Computed values

CH3O adsorbed on Ir(211) precovered with 1.6 (Cp) per nm², 1.82 nm² cell / rev-vdW-DF2 / total net Bader charge summed over the adsorbate atoms -0.43 e / adsorption-induced work function change -0.11 eV / ω_max of the adsorbate (harmonic) 2987 cm-1